Task: estimate the transition-state theory on optB88-vdW//r²SCAN+rVV10 result for the reaction O-H* + MoO2Cl2 → O-MoO2Cl* + HCl at a full inhibitor layer of trimethoxy(propyl)silane (bound by Si(nPr)(OMe)3 + H* → SiC5H13O2* + CH4O; 2.3 per nm²), less one molecule per cell, on hydroxylated monoclinic ZrO2(-111) with 4.5 bridging OH nm⁻² (1.33 nm² supercell, gas pressure 10 Pa) (remark: not checked against measurements; an unconfirmed saddle; with estimated vibrations).
Answer: Arrhenius activation energy at 400 °C, relative to the adsorbed state 0.50 eV, log10[k(400 °C)/s⁻¹] for the adsorbed precursor state reacting 9.5, log10 of the reverse rate constant in s⁻¹ at 400 °C 8.4 and log10 of the reactive sticking probability at 400 °C 0.0

Task: estimate the RPBE//rev-vdW-DF2 result for MoF adsorbed on Mo(321) precovered with 5.4 F per nm² (1.11 nm² cell) (remark: the same calculation in rev-vdW-DF2 missed its lab check on clean surfaces; the layer rearranges into a higher form than its reference, and a lower one may exist).
Answer: energy of formation from Mo(s), HF(g) and H2(g) -0.23 eV and adsorption energy difference from the bare surface (positive if weaker) 0.84 eV

Q: What does RPBE + transition-state theory with r²SCAN vibrations give for orthorhombic nickel monosilicide (NiSi) (Pnma) (no deviation from stoichiometry) (remark: the same calculation in r2SCAN missed its lab check on diffusion in compounds; a lower path may exist)?
A: The activation energy for net-transport (not tracer) diffusion of Ni along the b axis at 300 °C is 3.01 eV, the log10 of the mass-transport (non-tracer) diffusion coefficient of Ni along the b axis in cm²/s at 100 °C is -40.2, the log10 of the mass-transport (non-tracer) diffusion coefficient of Ni along the b axis in cm²/s at 300 °C is -26.1 and the log10 of the mass-transport (non-tracer) diffusion coefficient of Ni along the b axis in cm²/s at 400 °C is -22.1.

Q: What does HSE06 on r²SCAN geometries give for an added Li atom in a-Sc2O3 (Fermi energy at midgap) (remark: not checked against measurements; a learned potential made the glass)?
A: The ground-state charge state is 1 e.

Task: estimate the rev-vdW-DF2 result for the reaction CH3C(CH2)CH2* → tmm* + H* on Si-terminated tetragonal MoSi2(112) (tmm: trimethylenemethane) (remark: not checked against measurements).
Answer: energy of reaction with all species adsorbed separately -0.18 eV

Task: estimate the scalar-relativistic r²SCAN result for a pair of neutral P and Pb atoms in vacuum (lowest electronic state found, unrestricted calculation).
Answer: ⟨S**2⟩ at r = 0.7 Å 0.75, ⟨S**2⟩ at r = 0.8 Å 0.75, ⟨S**2⟩ at r = 0.9 Å 0.75, ⟨S**2⟩ at r = 1 Å 0.76, ⟨S**2⟩ at r = 1.1 Å 0.76 and ⟨S**2⟩ at r = 1.2 Å 0.76

Task: estimate the r²SCAN with semicore states result for an In atom (bonded to 6 O at 2.08 to 2.27 Å) in InGaZnO4 (amorphous, quench rate = 3 K/ps) (pristine structure from quench run 7) (remark: such values missed their lab check, which had only other elements; a learned potential made the glass; the sign means little, as η is near 1).
Answer: ¹¹⁵In NMR quadrupolar coupling parameter C_Q -188 MHz

Q: What does scalar-relativistic r²SCAN give for a pair of neutral Re and Bi atoms in vacuum (lowest electronic state found, relative to the separated-atom limit) (remark: not checked against measurements)?
A: The pair interaction energy at an interatomic distance of 1 Å is 367.8 eV and the pair interaction energy at an interatomic distance of 1.1 Å is 236.9 eV.

Q: What does B2GP-PLYP-D3(BJ)//ωB97X-D3(BJ) give for gaseous ZnCl2(SMe2) (name: dichloro(dimethyl sulfide)zinc) (remark: not checked against measurements)?
A: The vertical ionization energy is 9.89 eV, the adiabatic ionisation potential (AIP) for forming the cation as weakly bound fragments is 8.95 eV, the adiabatic EA is 0.59 eV and the VDE of the anion is 1.82 eV.

Q: What does r²SCAN-D4//ωB97X-D3(BJ) give for the electron-induced dipolar dissociation of gaseous WH2Cl into Cl⁻ and rearranged WH2⁺ (remark: not checked against measurements)?
A: The thermodynamic energy threshold E_thr at 0 K is 9.36 eV.

Q: What does ωB97M-V//ωB97X-D3(BJ) give for the appearance of F⁺ from gaseous Si(CF3)F under electron impact (co-products: Si(CF3) + 2 e⁻) (remark: not checked against measurements)?
A: The thermodynamic energy threshold E_thr at 0 K is 23.76 eV.

Task: estimate the HSE06 result for C in an interstitial position (C_i) in beta-silicon nitride (charge +3, spin 1/2, about Cs symmetry, nucleus: Si with 4 N at 1.67 to 1.89 Å and 1 C at 2.18 Å, 2.18 Å from the atom with the most spin, mean of 2 alike).
Answer: site spin magnetisation (Voronoi-cell integration) 0.007 electrons, integrated s spin density inside the atomic PAW sphere 0.001 electrons, integrated p spin density inside the atomic PAW sphere -0.001 electrons and d-projected spin magnetization within the atom's PAW sphere 0.004 electrons